DFT results

Calculations on the Mn_Al defect in ordered AlSb0.75As0.25 (space group P-43m) (ordered compound, μi set to the pure elements) with r2SCAN+rVV10 with HSE06 band edges (remark: not checked against measurements) yield a defect formation energy E^f for a mid-gap Fermi level of 0.74 eV and a most stable charge state with the Fermi level at midgap of -1 e. With HSE06-D3(BJ)//r2SCAN+rVV10 with a ωB97M-V cluster correction, we obtain for the etch step F(g) → F (on the site's own C), with the surface's C-C parted (the first reaction of F• near the C-C back bond of (*C)2(*CF)CF) on diamond(100)(2×1) with each dimer atom capped by one F (simulation cell with a 1.01 nm² cross-section parallel to the surface) (remark: not checked against measurements) a ΔE_ads before reaction (negative if bound) of -0.01 eV and an energy change from the separated reactants to the product of 1.55 eV. With LDA, we obtain for layered hexagonal (held flat) ZnO with Ca on 8.33% of the cation sites (clamped to the wurtzite phase's (0001) plane at -1% biaxial strain, one quasi-random Zn44Ca4O48 cell) (remark: the same calculation in HSE06 missed its lab check) a computed band-gap energy (counting any defect levels) of 1.38 eV. Calculations on the gas-phase ion-pair formation e⁻ + LaCl2(OtBu) → LaCl2⁺ + OtBu⁻ + e⁻ with r2SCAN-D4//ωB97X-D3(BJ) (remark: not checked against measurements) yield a thermochemical threshold Eth(0 K) of 9.08 eV. With LC-ωPBE-D3(BJ)/SMD//B3LYP-D4, we obtain for the aqueous oxidation of the Ge-Ge bond of GeH(GeH3)(OH)-GeH3 (a cluster model of germanium) by H2O2 with HF (3 further explicit waters, etchant at 1 mol/L, its parts already together, multistep oxidation) (remark: this method missed its lab check; no saddle was found, so a constrained structure stands in for it) a Gibbs energy of activation for TS1 measured from the separated reactants (Ge-O formation and H transfer, 25 °C) of 55.4 kJ/mol. With r2SCAN+rVV10//rev-vdW-DF2, we obtain for the elementary step CoCl2* → CoCl* + Cl* over Co/Si-terminated CoSi(100) with 20.5 Co adatoms per nm² (1.17 nm² of surface per periodic cell) (remark: the same calculation in rev-vdW-DF2 missed its lab check on clean surfaces' barriers; the energy of spin polarization is rev-vdW-DF2's; it may split as it lands; the slab's lower magnetic state isn't used; may be off by tenths of an eV, from the treatment of spin; the top lies below the separated reactants or products) a forward barrier Ea,fwd, referenced to the adsorbed reactant of 0.05 eV. Calculations on a substrate-free cubic CeO2 film (Fm-3m fluorite phase, (110) orientation, 8 cation layers) (biaxially strained by +2%, no adsorbates) with HSE06 on r2SCAN+rVV10 geometries (remark: this method missed its lab check; the k-mesh can miss a band edge) yield a bulk-referenced ionization potential (average of the two surfaces) of 6.13 eV. Calculations on a B atom (in B2H5; bonded to 3 H and B, and to 3 W of the surface) of the adsorbed product of the step B2H6 → H* + B2H5* (B2H6 dissociates at its B-H bond) on adsorbate-free W(110) (at a coverage of 0.88/nm²) with r2SCAN+rVV10 (remark: the product may have lower forms) yield a d_min(B–H) of 1.29 Å, a largest bonded B–H distance of 1.38 Å, a length of the B–B bond of 1.80 Å, a minimum adsorbate–substrate bond length d(B–W) of 2.27 Å, a d_max(B–W) to the surface of 2.48 Å and a height relative to the topmost heavy atom of the surface before adsorption of 1.7 Å. Calculations on the band of the Hf-O stretch of O bonded to C and Hf (mixed with the O-C stretch of CH3 bonded to O; one mode per cell) at the reacting site after the step O-H* + O-Hf(OMe)3* → (O)2Hf(OMe)2* + MeOH (earlier: Hf(OMe)4 monomer binds at O-H and loses OMe as MeOH) on a-SiO2 (4.1 OH/nm²) (cell covering 1.5 square nanometres) with PBEsol (remark: such values missed their lab check in r2SCAN+rVV10; one small patch, and a learned potential made the glass; the product may have lower forms) yield a harmonic vibrational wavenumber ν̃ of 523 cm⁻¹. With RPBE on rescaled r2SCAN geometries, we obtain for diffusion of interstitial B in Ti5Si3 (space group P6_3/mcm) (remark: not checked against measurements) a classical migration barrier in the [001] direction (no zero-point correction) of 2.73 eV and a ZPE-corrected migration barrier in the [001] direction (ZPE from r2SCAN) of 2.70 eV. With r²SCAN, we obtain for the (As_Ga + Si_Ga) complex in GaAs (charge +1, Cs symmetry, local vibrational mode: the 3rd highest of 3) (remark: the cell may be too small) an ω_harm of 368 cm⁻¹, a harmonic wavenumber for a supercell of 64 lattice sites with single-k-point sampling of 363 cm⁻¹ and an ω_harm (defect ²⁸Si → ³⁰Si) of 358 cm⁻¹. Calculations on the dissociation of adsorbed CH3CH2I to adsorbed CH3CHI and H on Rh(111) with 1.9 preadsorbed acetylacetonate ligands per nm² (1.57 nm² cell, acac: acetylacetonate) with harmonic transition-state theory on RPBE//rev-vdW-DF2 yield a log10 of the reverse rate coefficient in s⁻¹ per surface site at 300 °C, for unit coverages of the reacting species of 6.2. With PBEsol on r2SCAN geometries, we obtain for Si on Al's site (3.1 Å into the amorphous Al2O3 from the electrode's outer plane; nearest its centre are Si at 0.0 Å, O at 1.6 Å and O at 1.6 Å) in a stack of amorphous Al2O3 between W(110) electrodes with 6.2 more O per nm² (remark: atoms' shifts narrowly missed their lab check; one small model of the interface; the stack has a lower, rebuilt form; includes a wider rearrangement of the stack) a defect-induced initial-state O 1s binding-energy shift for one atom 1.6 Å from the defect center (3rd highest value among 3 site types at that distance) of 0.02 eV, a defect-induced initial-state O 1s binding-energy shift for one atom 1.6 Å from the defect center (2nd highest value among 3 site types at that distance) of 0.45 eV, a defect-induced O 1s core-level binding energy shift (initial-state approximation, single atom at 1.6 Å from the defect centre, highest-valued of 3 groups there) of 0.86 eV, a defect-induced initial-state O 1s core-level shift for one atom 1.7 Å from the defect center of 0.72 eV, an initial-state contribution to the defect-induced Al 2p binding-energy shift ΔEB of an individual atom 3.0 Å from the defect center (algebraically lower of 2 distinct shifts at that distance) of 0.31 eV and an initial-state ΔBE(Al 2p) due to the defect (single atom, higher ΔBE of 2 site types 3.0 Å from defect center) of 0.39 eV. With rev-vdW-DF2 on r2SCAN+rVV10 geometries, we obtain for one HF molecule in amorphous-phase As2Se3 (single-cell bottleneck, center-to-nearest-atom distance 2.54 Å in the pristine glass, closest approach 2.44 Å between H and Se) (remark: not checked against measurements; a learned potential made the glass) an activation energy for permeation, from the gas phase to the top of the easiest path through the glass of 0.11 eV and an activation energy for diffusion, from the most stable site to the top of the easiest path through the glass of 0.63 eV. Calculations on zinc- and silicon-codoped wurtzite AlN, with 16.7% and 16.7% of cation sites occupied, respectively (film orientation (0001), biaxial strain -1%, one Al32Zn8Si8N48 SQS, switching path: uniform, via layered hexagonal) with HSE06 on r2SCAN+rVV10 geometries yield a computed band-gap energy (at the transition state) of 3.95 eV. Calculations on a C atom (bonded to H, 2 C and Pt) of intact adsorbed Pt(MeCp)Me3 on adsorbate-free Co(0001) (at a coverage of 1.19/nm²) with r2SCAN ΔSCF on r2SCAN+rVV10 geometries (remark: its lab check passed, but had no case like this; at best metastable, as a reacted form is lower) yield an EB(C 1s) (EF = 0, calibrated to one experimental line) of 284.85 eV. Calculations on a Ga atom (neighbours O at 1.83, 1.84 and 1.87 Å; H at 1.53 Å; nearest metal Ga at 3.01 Å; 1.53 Å from the defect) at interstitial H (charge -1; as H on metal; nearest metals Ga at 1.5 Å, Ga at 2.6 Å, Ga at 2.6 Å, Ga at 2.7 Å and Ga at 3.4 Å) in amorphous Ga2O3 with r²SCAN (remark: not checked against measurements; a learned potential made the glass; usually not the lowest form at this charge; without the cell's charged background, about 0.2 eV higher per unit of positive charge; with the core hole its sign may differ) yield an initial-state ΔBE(Ga 1s) vs. the Ga mean in the defect-free film of -0.59 eV and a Ga 1s binding energy shift in the initial-state approximation, relative to the same atom without the defect of -0.48 eV. Calculations on an added Al atom (bonded to 4 O at 1.74 to 1.85 Å; 1.3 Å into the orthorhombic Hf0.5Zr0.5O2 from the interface) at an O vacancy with 2 Al in place of Hf and Zr beside it (charge 0; 1.1 Å into the orthorhombic Hf0.5Zr0.5O2 from the interface) in a stack of layer of (100)-oriented o-Hf0.5Zr0.5O2 with an amorphous SiO2 underlayer with PBEsol ΔSCF on HSE06 geometries (remark: atoms' shifts narrowly missed their lab check; one small model of the interface; the alloy is an ordered stand-in) yield a core-level Al 2p binding energy (from the valence band maximum of orthorhombic Hf0.5Zr0.5O2, calibrated to one measured line) of 72.37 eV. Calculations on the ligand transfer F* + SiHCl(CH3)2 → Cl* + SiHF(CH3)2, which hands Cl to a top Ga atom (originally bonded to 6 F) on sixfold-coordinated site on GaF3(01-12) (simulation cell with a 2.01 nm² cross-section parallel to the surface) with r2SCAN+rVV10 yield a chlorine-gallium distance in the transition-state geometry, for the bond that forms of 2.84 Å, a silicon-fluorine distance in the transition-state geometry, for the bond that forms of 3.23 Å, a silicon-chlorine distance in the transition-state geometry, for the bond that breaks of 2.14 Å, a fluorine-gallium distance in the transition-state geometry, for the bond that breaks of 2.00 Å and a lower bound on the imaginary frequency of the transition state of 38 cm⁻¹. Calculations on an O atom (bonded to 1 In, 1 Ga and 2 Zn; 2.85 Å from the defect) at interstitial H (charge +1; as a hydroxyl; nearest metals In at 2.4 Å, Zn at 2.5 Å, Zn at 2.6 Å, In at 2.6 Å and In at 2.6 Å) in a-InGaZnO (In:Ga:Zn = 3:1:1) with LAK on r2SCAN geometries (remark: such values missed their lab check; a learned potential made the glass; the sign means little, as η is near 1) yield a ¹⁷O quadrupolar coupling constant C_Q of 1.84 MHz. Calculations on the (F_N + Sc_Ga) complex in GaN (charge +2, Cs symmetry, atom: the defect's F, with 1 Sc and 3 Ga as neighbours) with r²SCAN yield a single-atom spring constant k_max along the stiffest direction with all other atoms clamped of 9.37 eV/Å², an on-site force constant along the intermediate principal axis (all other atoms fixed) of 3.78 eV/Å² and a lowest eigenvalue of the single-atom Hessian (all other atoms frozen) of 3.35 eV/Å². Calculations on an O atom (bonded to 1 Hf at 1.78 Å; 0.0 Å from the defect's centre; 1.0 Å into the amorphous HfO2 from the interface) at an O dangling bond (backed by one Hf) (charge -1; 1.0 Å into the amorphous HfO2 from the interface) in a stack of amorphous HfO2 on monolayer WSe2 with PBEsol ΔSCF on HSE06+D3(BJ) geometries (remark: atoms' shifts narrowly missed their lab check; one small model of the interface) yield a XPS binding-energy shift of O 1s from the same atom's defect-free value of -2.44 eV, an initial-state contribution to the O 1s core-level shift relative to the same atom without the defect of -1.59 eV and a final-state contribution to the O 1s core-level shift relative to the same atom without the defect of -0.85 eV. Calculations on the reaction B-O + HCl → B-Cl + H-O of one molecule with one B-O bond in borosilicate glass with a 4:15 molar ratio of boron to silicon (model composition Si30B8O72) (scissile bond of 1.37 Å chosen to give a low-energy product, attacked B center 3-fold coordinated by O, departing O 2-fold by B with a bond angle of 130°) with r2SCAN+rVV10 (remark: barely checked against measurements; the glass is a bond-switching model; probably about 0.2 eV too low, to judge by coupled cluster on molecules) yield a ΔE‡ (relative to the separated gas molecule and glass) of 0.56 eV and an Ea (from the molecule's lowest state next to the bond) of 0.99 eV. With HSE06+D3(BJ)//r2SCAN+rVV10, we obtain for Zn6 adsorbed on single-layer 1T-SnS2 (no chemical reaction with the support) (remark: the same calculation in r2SCAN+rVV10 missed its lab check; the flat form isn't level) a heaped or upright form energy, taken relative to the flat-lying form of 0.19 eV. Calculations on the band of the antisymmetric Si-C stretch of C bonded to four Si (mixed with the rock of SiH3 bonded to Si; rock of SiH2 bonded to C and Si; the lower in wavenumber of 2 such; one mode per cell) at the reacting site after the step Si2H6(g) → Si2H5* + H* (at the two atoms of one dimer (bare Si and bare C)) on (2×1) reconstruction of clean Si(001) (cell covering 2.4 square nanometres) with r2SCAN+rVV10 (remark: not checked against measurements; the product may have lower forms; less sure, as it couples to atoms that were held) yield an out-of-plane IR intensity per cell of 0.0 km/mol. Calculations on an In atom (bonded to 6 O; 3.74 Å from the defect) at an O vacancy (charge 0; the missing O was bonded to 1 In, 1 Ga and 2 Zn; nearest metals Zn at 1.8 Å, In at 1.9 Å, Zn at 1.9 Å, Ga at 2.5 Å and Zn at 3.4 Å) in a-InGaZnO (In:Ga:Zn = 1:1:2) with LAK on r2SCAN geometries (remark: such values missed their lab check, which had only other elements; a learned potential made the glass) yield a quadrupole coupling constant C_Q of ¹¹⁵In of 156 MHz. Calculations on the reaction Co(tmeda)Cl2* → Co(tmeda)Cl* + Cl* on Si-terminated CoSi2(111) precovered with 6.1 I per nm² (1.49 nm² cell, tmeda: tetramethylethylenediamine) with RPBE//rev-vdW-DF2 (remark: the layer rearranges into a higher form than its reference, and a lower one may exist; the search may have missed a lower arrangement of the layer; any barrier to entering the layer is left out; no saddle, and the path may rise further) yield an E_max of the proposed path vs. gas-phase reactant of 3.14 eV. With r2SCAN on r2SCAN+rVV10 geometries, we obtain for a Si atom (in SiH3; bonded to 3 H, and to O of the surface) of the adsorbed product of the step O-H* + SiH3(NiPr2) → O-SiH3* + HNiPr2 on hydroxyl-terminated wurtzite ZnO(0001) with bridging OH at a surface density of 5.6 nm⁻² (at a coverage of 0.92/nm²) (remark: the slab has an unscreened polarization field; the product may have lower forms) a Bader charge on Si in the ground state of 2.78 e, a final-state Bader charge of Si, including the core-hole charge of 2.17 e and a Bader electrons gained by the adsorbate upon core-hole creation (overestimates the charge transfer) of 0.33. With ωB97M-V/SMD//B3LYP-D4, we obtain for the first transition state in the aqueous cleavage of the Si-N bond of SiF2-NH in the ring SiF2NH(SiH2NH)3 (a cluster model of silicon nitride) by HF with H3O⁺ (3 further explicit waters, etchant at 1 mol/L, its parts already together, associative path; at this point: Si-F forms and 2 H transfers) a Wiberg bond order between the central Si and the leaving N of 0.80, a net atomic charge of the silicon centre from intrinsic atomic orbitals of 1.94 e, a net atomic charge of the leaving N from IAO population analysis of -1.20 e and a Si-F Wiberg bond order (forming bond) of 0.14. Calculations on a Zn atom (bonded to 5 O; 3.79 Å from the defect) at an O vacancy (charge 0; the missing O was bonded to 2 In and 2 Zn; nearest metals In at 1.5 Å, Zn at 1.8 Å, Zn at 2.2 Å, Ga at 3.0 Å and In at 3.1 Å) in amorphous In-Ga-Zn oxide (In:Ga:Zn = 1:1:4) with r²SCAN (remark: not checked against measurements; a learned potential made the glass; with the core hole its sign may differ) yield an initial-state ΔBE(Zn 1s) vs. the Zn mean in the defect-free film of -0.39 eV and a Zn 1s binding energy shift in the initial-state approximation, relative to the same atom without the defect of 0.18 eV. Calculations on a Sn atom (in C4H12N2Sn; bonded to 2 N, and to 2 O of the surface) of the adsorbed product of the step O-H* + O-Sn(NMe2)3* → (O)2Sn(NMe2)2* + HNMe2 (earlier: Sn(NMe2)4 binds at O-H and loses NMe2 as HNMe2) on OH-terminated amorphous InGaZnO4 (6.9 OH nm⁻²) (at a coverage of 0.86/nm²) with r2SCAN on r2SCAN+rVV10 geometries (remark: one small patch, and a learned potential made the glass; the surface is metastable, as it has a lower form; the product may have lower forms) yield a Bader charge on Sn in the ground state of 2.25 e, a final-state Bader charge of Sn, including the core-hole charge of 2.47 e and a Bader electrons gained by the adsorbate upon core-hole creation (overestimates the charge transfer) of 0.35. With harmonic transition-state theory on RPBE//rev-vdW-DF2, we obtain for the reaction CH3C(CH3)NCCH3* → CH3C(CH3)N* + CH3C* on Al-terminated Ni2Al3(10-11) a log10 kf(200 °C) in s⁻¹ of 2.9, a log10 kf(300 °C) in s⁻¹ of 4.9, a log10 kf(400 °C) in s⁻¹ of 6.4 and a log10 of the reverse rate coefficient in s⁻¹ per surface site at 300 °C, for unit coverages of the reacting species of -8.3.